Computed values

At the r2SCAN meta-GGA level, the 18 non-hydroxyl O atoms (those within 4 Å of the defect) at an O vacancy holding two H (charge +2; as one H on metal and a hydroxyl; the missing O was bonded to 4 Zn; nearest metals Zn at 1.8 Å, Zn at 2.1 Å, Zn at 2.7 Å, Zn at 2.9 Å and Ga at 3.5 Å) in amorphous In-Ga-Zn oxide (In:Ga:Zn = 1:3:6) (remark: not checked against measurements; a learned potential made the glass; without the cell's charged background, about 0.2 eV higher per unit of positive charge) shows a mean initial-state ΔE_B(O 1s) relative to the same atoms with no defect of 0.23 eV.